[rev-vdW-DF2] clean Ru(0001), band of the skeletal bend at Ru bonded to C and 9 Ru (mixed with the skeletal bend at CH2 bonded to C and three Ru; antisymmetric Ru-C stretch of CH2 bonded to C and three Ru; one mode per cell) at the reacting site before the step ZnEt* → Zn* + Et* (earlier: ZnEt2 dissociates at its bond to Et), 1.0 nm² per periodic cell (remark: such values missed their lab check in r2SCAN+rVV10): harmonic wavenumber = 311 cm-1
[ωB97M-V//ωB97X-D3(BJ)] the gas-phase protolysis AlH(CH3O)(CH3) + CH3OH → AlH(CH3O)2 + CH4: Δ_rH(298 K) = -135.4 kJ/mol, reaction Gibbs free energy (T = 100 °C, p = 1 bar) = -125.4 kJ/mol, reaction Gibbs free energy (T = 200 °C, p = 1 bar) = -122.3 kJ/mol, reaction Gibbs free energy (T = 300 °C, p = 1 bar) = -119.0 kJ/mol, reaction Gibbs free energy (T = 400 °C, p = 1 bar) = -115.5 kJ/mol
[LAK on r²SCAN geometries] amorphous In-Zn oxide (In:Zn = 1:1), O atom (bonded to 3 In and 1 Zn; 3.59 Å from the defect) at an O vacancy (charge +2; the missing O was bonded to 2 In and 2 Zn; nearest metals In at 2.4 Å, In at 2.7 Å, Zn at 2.7 Å, Zn at 2.7 Å and Zn at 2.7 Å) (remark: such values missed their lab check; a learned potential made the glass): ¹⁷O quadrupole coupling C_Q (eQV_zz/h) = 0.79 MHz
[HSE06 on r²SCAN geometries] amorphous In-Zn oxide (In:Zn = 2:1), O atom (bonded to 3 In and 1 Zn; 3.40 Å from the defect) at interstitial H (charge -1; as H on metal; nearest metals Zn at 2.0 Å, In at 2.0 Å, Zn at 2.0 Å, Zn at 2.3 Å and Zn at 3.1 Å) (remark: such values missed their lab check; a learned potential made the glass; it may ionize in a larger cell; usually not the lowest form at this charge): ¹⁷O quadrupole coupling C_Q (eQV_zz/h) = 3.89 MHz
[rev-vdW-DF2] clean W(110), band of the in-plane vibration of H bonded to three W (mixed with the up-and-down vibration of H bonded to three W; the higher in wavenumber of 2 such; one mode per cell) at the reacting site after the step EtSH → SEt* + H* (EtSH dissociates at a bond to H), 1.1 nm² per periodic cell (remark: such values missed their lab check in r2SCAN+rVV10; the product may have lower forms): harmonic wavenumber = 877 cm-1
[r2SCAN meta-GGA] amorphous InGaZnO_x (In/Ga/Zn molar ratio 3/2/1), O atom (bonded to 1 In and 2 Ga; 2.92 Å from the defect) at interstitial H (charge -1; as H on metal; nearest metals Ga at 1.7 Å, In at 2.1 Å, In at 2.1 Å, In at 2.9 Å and Ga at 3.2 Å) (remark: such values missed their lab check; a learned potential made the glass; usually not the lowest form at this charge): ¹⁷O quadrupole coupling C_Q (eQV_zz/h) = 4.24 MHz, quadrupole asymmetry parameter η = 0.62
[PBE0-D3(BJ) on r²SCAN+rVV10 geometries] a-InGaZnO4, reaction In-O + NH3 → In-NH2 + H-O of one molecule with one In-O bond, one typical site: 2.14 Å bond, attacked In with 6 O neighbors, leaving O with 1 Ga and 2 In neighbors, angles to the bond 120° and 131° (remark: barely checked against measurements; a learned potential made the glass; other bonds change too; probably about 0.2 eV too low, to judge by coupled cluster on molecules; the search is unsure in glasses with a metal): ΔE‡ (relative to the separated gas molecule and glass) = 2.05 eV, energy barrier relative to the most stable pre-reaction complex at the bond = 0.37 eV
[PBEsol on HSE06 geometries] alpha-quartz germanium dioxide, H–H complex (H_i–H_i), charge +1, spin 1/2, about C1 symmetry, nucleus: Ge with 4 O at 1.73 to 1.74 Å, 3.3 Å from the atom with the most spin (remark: this charge is never the stable one): e²qQ/h of ⁷³Ge = 8.83 MHz, atomic spin population (Voronoi partitioning) = 0.017 electrons